DFT results

[r2SCAN+rVV10, against HSE06's band edges] CO2 (#205), substitutional As on the O site (As_O) (remark: relaxed again to a volume 8% smaller than its try's): EC − ED = 5.77 eV, acceptor ionisation energy (EA − EV) = 6.16 eV, ionisation energy of the defect's deepest level with respect to the closer band edge = 2.97 eV, photon energy ħω_max at the maximum of the defect emission band = 5.20 eV, classical carrier capture barrier ΔEb = 6.98 eV
[r2SCAN, against HSE06's band edges] low-pressure Mg3BN3, P in an interstitial position (P_i): EC − ED = 0.73 eV, acceptor ionisation energy (EA − EV) = 1.81 eV, ionisation energy of the defect's deepest level with respect to the closer band edge = 0.73 eV